Calculated properties

scalar-relativistic r2SCAN run on hafnium–rhenium neutral-atom pair in isolation, lowest-energy electronic solution found, vs. two non-interacting atoms (remark: not checked against measurements) finished: interaction energy at a separation of 0.45 Å = 7148.5 eV, interaction energy at a separation of 0.5 Å = 5023.6 eV, interaction energy at a separation of 0.6 Å = 2545.4 eV, interaction energy at a separation of 0.7 Å = 1363.9 eV, interaction energy at a separation of 0.8 Å = 766.2 eV, interaction energy at a separation of 0.9 Å = 441.0 eV
r2SCAN-D4//ωB97X-D3(BJ) run on reaction InCl2(AsH3)(g) → InCl2(g) + AsH3(g) (remark: not checked against measurements) finished: bond dissociation energy at 0 K = 0.37 eV
a mean-field microkinetic model on rev-vdW-DF2 (worse than guessing on published processes) run on Mo(N(CH3)2)4/purge/SiHCl3/purge/H2/purge thermal ALD process for Mo3Si on Mo3Si(110) (Si termination), doses: 10 Pa for 2 s then 100 Pa for 10 s then 100 Pa for 10 s, with 5 s purges (remark: this model missed its lab check; growth from the precursor alone may be false; the model has no sink for the precursor's carbon, so any that stays limits growth; some by-products' volatility is assumed; saturation is unsure, as dense layers rebuild the surface; self-limited growth, off the film's composition, with solid C favoured; the precursor alone deposits more if its residues can form a compound) finished: net growth per cycle (GPC) of Mo at 100 °C = 0.56 atoms/nm², net growth per cycle (GPC) of Si at 100 °C = 0.57 atoms/nm²
PBE0-D3(BJ) on r2SCAN+rVV10 geometries run on amorphous phase of HfO2, one N2 molecule (remark: not checked against measurements; a learned potential made the glass; for the intact gas, which may also react with the glass) finished: median over 5 cells of the minimum solution energy (relative to the free gas, negative if bound) = 1.51 eV
ωB97X-D3(BJ) run on the reactant complex of the gas-phase addition MoOCl3 + NH3 → Mo(NH2)(OH)Cl3, doublet finished: H–N distance (bond broken in the reaction) = 1.02 Å, MBO(H–N) for the bond broken during the reaction = 0.96, separation of the molybdenum and nitrogen atoms between which the reaction forms a bond = 2.24 Å, Mayer bond order for the molybdenum–nitrogen bond established in the course of the reaction = 0.47, separation of the hydrogen and oxygen atoms between which the reaction forms a bond = 3.11 Å, Mayer bond order for the hydrogen–oxygen bond established in the course of the reaction = 0.00
DFT (PBEsol) run on α-cristobalite SiO2(101) slab bearing 4.9 NH2 per square nanometer of surface, band of the rock of CH3 bonded to C (mixed with the C-C stretch of CH3 bonded to C; the 3rd highest in wavenumber of 4 such; 2 modes per cell) at the reacting site after the step N-H* + Hf(NEtMe)4 → N-Hf(NEtMe)3* + HNEtMe, cell area 1.6 nm² (remark: such values missed their lab check in r2SCAN+rVV10; one of several forms of this termination; the product may have lower forms) finished: ω_harm (intensity-weighted mean) = 869 1/cm
DFT (r2SCAN) run on a Ge dangling bond (backed by three Ge) near the interface of GeO2 on Ge(001), 1.5 Å into the Ge from interface 2, total charge +1, reaction: Ge-H + H on an anion → bare Ge + H2 (remark: one path at one site in one model; not checked against measurements) finished: E(TS) w.r.t. isolated neutral DB + gas-phase H2 + hole at E_VBM(Ge) = 0.81 eV, E_final − [E(isolated DB⁰) + E(H2, gas) + E(h⁺ at Ge VBM)] = 0.70 eV
r2SCAN+rVV10 run on pristine RuAl(110), surface Ru atom (bonded to 6 Al and 4 Ru, and to N and Sn of the adsorbate; 0.2 Å above the adsorbate-free surface's top heavy atom; one of 2 alike) beside intact adsorbed Sn(NMe2)4, adsorption density 1.00 nm⁻² (remark: partly dissociated, with a bond stretched by over 18%; at best metastable, as a reacted form is lower) finished: Ru-Al bond length (min) = 2.60 Å, length of the longest ruthenium–aluminum bond = 2.81 Å, min. Ru-Ru bond distance = 2.89 Å, length of the longest ruthenium–ruthenium bond = 3.17 Å, Ru–N bond length to the adsorbate = 2.14 Å, Ru–Sn bond length to the adsorbate = 2.93 Å
optB88-vdW//rev-vdW-DF2 run on the reaction SiClF* → SiCl* + F* on Si-terminated C49-TiSi2(021) (axes a < c < b) (remark: not checked against measurements) finished: surface reaction energy ΔE, each adsorbate in its own cell = -0.10 eV
r2SCAN+rVV10 run on pseudomorphic Pt on Zn(0001) finished: epitaxial strain vs. relaxed fcc (111) of the film material (tension > 0) = -6.5 %
PBEsol + Landauer transport run on Ni solute at the Σ9 (114)[1-10] STGB in bcc Mo, Mo-site substitution, solute areal density 4.75 nm⁻² (remark: the same calculation in r2SCAN missed its lab check on pure metals' clean boundaries) finished: ΔRA relative to the clean boundary = 0.163 fΩ m², specific resistance = 1.00 fΩ m², R̄ = 56.0 %, area-normalised Landauer conductance, G/A = 0.5574 ×10¹⁵ S/m²
RPBE on r2SCAN geometries run on interstitial Si in amorphous W2C, seeded in the largest open-volume sites and relaxed, site-averaged (remark: not checked against measurements; a learned potential made the glass; the glass settled further at some sites) finished: formation energy in the Si-rich limit (bulk Si reference) = 0.35 eV